r2SCAN gives NiRh2InC in P4/mmm a reflectance (450 nm) of 43 %, a reflectance (550 nm) of 48 %, a reflectance (633 nm) of 46 % and a reflectance (650 nm) of 47 %.
r²SCAN+rVV10 predicts that Tl2Cu2USe4 in C2/m has a field gradient Vzz (Tl) of -2.57 ×10²¹ V/m², a field gradient's asymmetry (Tl) of 0.06, a field gradient Vzz (Cu) of 1.16 ×10²¹ V/m², a field gradient's asymmetry (Cu) of 0.72, a quadrupole coupling size (Cu) of 6.17 MHz and a highest NQR line (Cu) of 3.34 MHz.
r²SCAN+rVV10 gives K3TaSe4 in Pnma a mean electron mass of 2.40 m_e.
r²SCAN+rVV10 gives UH4C8O6 in P-1 a net moment of 0.00 μB/atom.
r2SCAN predicts that La2AlSn in P2_1/m has an electrons per atom (filled shells, La 5d) of 2.1, a band centre from the Fermi level (filled shells, La 5d) of -1.45 eV, an electrons per atom (filled shells, La 4f) of 0.1, a band centre from the Fermi level (filled shells, La 4f) of -1.19 eV, an electrons per atom (filled shells, Al 3p) of 2.2 and a band centre from the Fermi level (filled shells, Al 3p) of -1.58 eV.
r2SCAN predicts that Mg6RuGa2 in P-62m has a states at the Fermi level per eV per atom of its element (Ru 4d) of 0.36, a states at the Fermi level per eV per atom of its element (Ga 4s) of 0.064 and a states at the Fermi level per eV per atom of its element (Ga 4p) of 0.52.
r2SCAN predicts that CuCrZrS4 in P2/m has a quadrupole coupling size (Cr) of 4.76 MHz, a highest NQR line (Cr) of 2.63 MHz, a field gradient Vzz (Zr) of -2.64 ×10²¹ V/m², a field gradient's asymmetry (Zr) of 0.07, a quadrupole coupling size (Zr) of 11.2 MHz and a highest NQR line (Zr) of 3.36 MHz.
r²SCAN+U+rVV10 predicts that Cu2PdBr8 in C2/m has a net moment of 0.00 μB/atom.
r2SCAN gives Ta6MoOs in I4/mmm an interband ε2 (3 eV) of 20 and an interband ε2 (5 eV) of 13.
r2SCAN gives TiMnPt2Ga2 in P-3m1 a width of hyperbolic range of 0.00 eV and a mean interband ε2 from 800 to 2500 nm of 33.
r2SCAN predicts that Ca3Au4Ge4 in Immm has a unscreened plasma energy of free electrons of 4.40 eV, a least unscreened plasma energy over polarisations of 4.12 eV, a lowest plasmon of 12.78 eV, a plasmonic quality −ε1/ε2 at 633 nm of 0.03, a sunlight absorbed by an opaque piece of 45 % and a daylight through a 10 nm film of 43 %.
r2SCAN gives TbNi2Ge2 in I4/mmm a width of hyperbolic range of 0.00 eV and a mean interband ε2 from 800 to 2500 nm of 23.
r2SCAN gives Sr3ScSn2O9 in P-3m1 a net spin moment (with spin-orbit coupling) of 0.99 μB per formula unit.
r2SCAN gives ScZr7 in Fm-3m a mean Bader charge (Sc) of 1.14 e and a mean Bader charge (Zr) of -0.16 e.
r2SCAN gives YMnGe in Pnma a field gradient Vzz (Ge) of 5.60 ×10²¹ V/m², a field gradient's asymmetry (Ge) of 0.26, a quadrupole coupling size (Ge) of 26.6 MHz and a highest NQR line (Ge) of 4.40 MHz.
r²SCAN+rVV10 shifted to the HSE06 gap gives C11H11ClN2O in P21 an onset of direct absorption at 1 per μm of 3.61 eV, a computed onset above band gap of 0.00 eV, an onset of direct absorption at 10 per μm of 3.62 eV, a direct absorption at 589 nm of 0.00 per μm and an efficiency of an ideal solar cell 0.5 μm thick by direct absorption of 0.8 %.